First-principles data

Q: What does rev-vdW-DF2 give for CH3CH2CH3 adsorbed on Si-terminated HfSi(210) (axes b < c < a) (remark: this method missed its lab check on binding energies)?
A: The adsorption free energy in the harmonic approximation at 200 °C and 10 Pa is 0.63 eV, the adsorption free energy in the harmonic approximation at 300 °C and 10 Pa is 0.85 eV and the adsorption free energy in the harmonic approximation at 400 °C and 10 Pa is 1.07 eV.

Task: estimate the ωB97M(2)//PBE0-D3(BJ) result for the gas-phase reaction Zn(OtBu)2 + HF → ZnF(OtBu) + tBuOH (remark: not checked against measurements).
Answer: reaction enthalpy at 298 K -25.4 kJ/mol

Task: estimate the DFT-PBEsol result for Hf₀.₅Zr₀.₅O₂:Yb (Pca2₁, 12.5% cation-site substitution, 3.12% of O sites vacant for charge balance) (relaxed lattice parameters and positions (zero stress), one Hf₁₄Zr₁₄Yb₄O₆₂ SQS, no configurational averaging).
Answer: mean static dielectric constant at fixed strain 25.7, static relative permittivity ε_r along the long axis a at constant strain 21.5, b-axis static k value at fixed strain 25.7 and ε_33^S (static, polar axis c) 29.8

Task: estimate the HSE06+D3(BJ)//r2SCAN+rVV10 result for Pd_2 on single-layer WSe₂ (lowest-lying isomer found, unreacted with the support) (remark: the same calculation in r2SCAN+rVV10 missed its lab check).
Answer: binding energy per atom relative to isolated adatoms (positive = bound) 0.03 eV, adatom detachment energy (one atom, final state an isolated adatom) 0.07 eV and average binding energy per atom of the supported cluster, free-atom reference (positive = bound) 2.08 eV